Formula; System; Method; Remark; Result
amorphous InGaZnO4 surface carrying 6.9 × 10¹⁴ OH/cm²; "band of the bend of OH bonded to Al and In (the higher in wavenumber of 2 such; one mode per cell) at the reacting site after the step O-AlCl2* + H2O → O-AlCl(OH)* + HCl (earlier: AlCl3 monomer binds at O-H and loses Cl as HCl), 1.2 nm² surface cell"; DFT (PBEsol); "not checked against measurements; one small patch, and a learned potential made the glass; the product may have lower forms"; absolute IR intensity A per cell (E-field perpendicular to the surface) 5.1 km/mol
B interstitial in a-W50Si20N30; relaxed from the largest voids, site-averaged; PBEsol on r²SCAN geometries; "not checked against measurements; a learned potential made the glass; the glass settled further at some sites"; heat of solution relative to bulk B -0.07 eV
a-InGaO (In:Ga = 1:5); "O atom (bonded to 1 In and 2 Ga; to 1 In and 3 Ga without the defect; 2.88 Å from the defect) at interstitial H (charge +1; as a hydroxyl; nearest metals Ga at 2.5 Å, In at 2.6 Å, Ga at 2.6 Å, Ga at 2.7 Å and In at 2.8 Å)"; DFT (r2SCAN); "such values missed their lab check; a learned potential made the glass"; "C_Q(¹⁷O) 3.54 MHz; η (EFG) 0.64"
m-hafnium oxide; lanthanum–niobium defect pair (LaHf–NbHf), charge -1, spin 1/2, about C1 symmetry, nucleus: O with 3 Hf at 2.07 to 2.32 Å, 1 Nb at 2.27 Å and 1 O at 2.37 Å, 2.27 Å from the atom with the most spin; PBEsol on HSE06 geometries; the sign means little, as η is near 1; e²qQ/h for ¹⁷O 1.23 MHz
H/InN(0001); reaction AlCH3(g) → AlCH3* (adsorption of a growth species), H adatoms at 0.75 per surface atom, 1.30 nm² cell; rev-vdW-DF2//r²SCAN+rVV10; not checked against measurements; Ead (< 0 for a bound adsorbate) -2.77 eV
β-Si3N4(0001) functionalized with 6.0 NH2 and 6.0 NH per square nanometer; reaction N-H* + AlMeCl2 → N-AlCl2* + CH4 (first ligand exchange), cell area 1.50 nm²; RPBE//r²SCAN+rVV10; r2SCAN+rVV10 missed its lab check on barriers; "intrinsic activation energy (adsorbed state to transition state) 1.52 eV; E(TS) − E(separated reactants) 0.49 eV; reverse activation energy relative to the adsorbed products 1.15 eV"
cubic ZnS (F-43m) with Cl at 6.25% of the S positions and a dopant density of 1.6 × 10²¹ /cm³; periodic dopants in charge state q = 0, undoped lattice parameters from r2SCAN, w/o SOC; TASK on r²SCAN geometries; "not checked against measurements; the sampled k-points may miss some valleys"; εF − εc 0.941 eV
amorphous In-Ga-Zn oxide (In:Ga:Zn = 1:3:6); O atom (bonded to 1 In and 2 Ga at 1.82 to 2.12 Å), defect-free, quenched sample 6; LAK on r²SCAN geometries; "such values missed their lab check; a learned potential made the glass"; C_Q(¹⁷O) 4.60 MHz
amorphous In-Ga-Zn oxide (In:Ga:Zn = 1:4:1); Ga atom (bonded to 4 O at 1.86 to 1.87 Å), defect-free, quenched sample 4; LAK on r²SCAN geometries; "such values missed their lab check; a learned potential made the glass"; ⁷¹Ga C_Q 11.2 MHz
α-alumina; indium substituting for aluminum (InAl), net magnetization 1 μB (q = +1), 0 μB (q = 0); HISS; such values missed their lab check; "Eem^vert (e⁻ capture, initial q = +1) 7.18 eV; vertical hole photoionization energy of the defect in charge state +1 2.27 eV"
second transition state in the aqueous oxidation of the Si-Si bond of Si(OH)F-Si on an edge of a ten-atom cage cut from silicon and capped with H, as on a (100) face (a cluster model of silicon) by peracetic acid with HF; "3 further explicit waters, etchant at 1 mol/L, its parts already together, multistep oxidation; at this point: H transfer"; ωB97M-V/SMD//B3LYP-D4; -; "Wiberg bond index (WBI) for the Si-Si bond to the departing group 0.88; net atomic charge of the silicon centre from intrinsic atomic orbitals 1.16 e; IAO-derived partial atomic charge on the Si being displaced -0.01 e"
amorphous InGaZnO_x (In/Ga/Zn molar ratio 5/1/6); "O atom (bonded to 2 In and 1 Ga; to 3 In without the defect; 2.90 Å from the defect) at an O vacancy (charge +2; the missing O was bonded to 2 In and 2 Zn; nearest metals Zn at 2.2 Å, In at 2.2 Å, Zn at 2.6 Å, In at 2.6 Å and Ga at 3.3 Å)"; LAK on r²SCAN geometries; "such values missed their lab check; a learned potential made the glass"; C_Q(¹⁷O) 5.19 MHz